First-principles data

According to r2SCAN+U, PbFe3O(PO4)3 (P2_1/m) has an average volume of lead atoms by Bader partitioning of 20.9 Å³, an average volume of iron atoms by Bader partitioning of 8.2 Å³, an average volume of phosphorus atoms by Bader partitioning of 2.8 Å³ and an average volume of oxygen atoms by Bader partitioning of 15.0 Å³.

According to r²SCAN, Cs2NaFe(CN)6 (P21/c) has an average volume of cesium atoms by Bader partitioning of 39.9 Å³, an average volume of sodium atoms by Bader partitioning of 8.6 Å³, an average volume of iron atoms by Bader partitioning of 7.8 Å³, an average volume of carbon atoms by Bader partitioning of 11.0 Å³ and an average volume of nitrogen atoms by Bader partitioning of 23.8 Å³.

At the r²SCAN level, La2Pd3PtAl2 (P3m1) shows an average volume of lanthanum atoms by Bader partitioning of 22.0 Å³, an average volume of palladium atoms by Bader partitioning of 24.4 Å³, an average volume of platinum atoms by Bader partitioning of 28.5 Å³ and an average volume of aluminum atoms by Bader partitioning of 10.4 Å³.

According to r2SCAN+U, CuSe2O5 (P2_1/c) has an average volume of copper atoms by Bader partitioning of 9.9 Å³, an average volume of selenium atoms by Bader partitioning of 15.6 Å³ and an average volume of oxygen atoms by Bader partitioning of 14.2 Å³.

At the r²SCAN level, Cs2NaVO4 (P2_1/m) shows an average volume of cesium atoms by Bader partitioning of 33.6 Å³, an average volume of sodium atoms by Bader partitioning of 8.5 Å³, an average volume of vanadium atoms by Bader partitioning of 7.5 Å³ and an average volume of oxygen atoms by Bader partitioning of 17.9 Å³.

According to r²SCAN, Sc8P3NSe3 (R-3m) has an average volume of scandium atoms by Bader partitioning of 12.1 Å³, an average volume of phosphorus atoms by Bader partitioning of 29.8 Å³, an average volume of nitrogen atoms by Bader partitioning of 16.6 Å³ and an average volume of selenium atoms by Bader partitioning of 31.0 Å³.

At the r²SCAN level, Y3Ga4Al7 (C2/m) shows an average volume of yttrium atoms by Bader partitioning of 16.4 Å³, an average volume of gallium atoms by Bader partitioning of 27.4 Å³ and an average volume of aluminum atoms by Bader partitioning of 14.8 Å³.

At the r2SCAN+rVV10 level, C15H9F5N2O3 (P-1) shows an average volume of carbon atoms by Bader partitioning of 8.8 Å³, an average volume of hydrogen atoms by Bader partitioning of 5.9 Å³, an average volume of oxygen atoms by Bader partitioning of 16.1 Å³, an average volume of nitrogen atoms by Bader partitioning of 10.2 Å³ and an average volume of fluorine atoms by Bader partitioning of 15.3 Å³.